Simulation summary

rhombohedral SrAg₆F₈ [R3̄] | LDA (remark: doubtful: it includes the strain energy of another functional's geometry) | ΔHf -1.75 eV per atom
rhombohedral HgZn₃S₃Te [R3m] | PET-MAD-S 1.6+D3(BJ) (machine-learned potential) | ΔHf -0.70 eV per atom
monoclinic Ca₂SiSe₅ [Cm] | SevenNet-l3i5 (machine-learned potential) | ΔHf -1.07 eV per atom
MgSc2SiO6 [R3] | LDA | ΔHf -3.52 eV per atom
Zn2Al [C2/m] | optB88-vdW (remark: doubtful: it includes the strain energy of another functional's geometry) | ΔHf 0.04 eV per atom
monoclinic BaSr₇Sn₁₆ [Pm] | optB88-vdW (remark: doubtful: it includes the strain energy of another functional's geometry) | ΔHf -0.45 eV per atom
W2C [P-31m] | r²SCAN | ΔHf -0.03 eV per atom [expt.: W2C (hexagonal): formation enthalpy -26.4 kJ/mol (298 K)]
Nb2W2CN3 [Pm] | GGA-PBEsol | ΔHf -0.80 eV per atom
Sr2IBr3 [P-4m2] | GGA-PBEsol | ΔHf -2.17 eV per atom
orthorhombic MgNiZn [Imma] | rSCAN (remark: doubtful: it includes the strain energy of another functional's geometry) | ΔHf -0.26 eV per atom
monoclinic Te₄AsP₃Se₂ [Cm] | PET-OMAD-S+D3(BJ) (machine-learned potential) | ΔHf 0.02 eV per atom
TiVC [P4/nmm] | r²SCAN | ΔHf -0.68 eV per atom
tetragonal Hf₂MoIn [P4/mmm] | GGA-PBEsol | ΔHf -0.24 eV per atom
rhombohedral PbAlBHfSe₆ [R3] | LDA | ΔHf -0.58 eV per atom
cubic CdZrIrNi [F4̄3m] | SevenNet-l3i5 (machine-learned potential) | ΔHf -0.38 eV per atom
LiIn3P2Se2 [P-4m2] | r²SCAN | ΔHf -0.71 eV per atom